First-principles data

With ωB97M-V/SMD//B3LYP-D4, we obtain for the first transition state for Ta–O bond cleavage in TaO(OH)$_{2}$-OTaO(OH)$_{2}$ (Ta$_{2}$O$_{5}$ cluster model) by HF in water (4 further explicit waters, etchant at 1 mol/L, a path on which the metal first binds the new group; at this point: Ta-F forms and H transfer) a Wiberg bond index of the Ta–O bond to the leaving group of 0.85, an intrinsic atomic orbital (IAO) charge on the Ta center of 2.03 e, a q$_{IAO}$(leaving O) of -0.79 e and a WBI of the forming Ta–F bond of 0.03.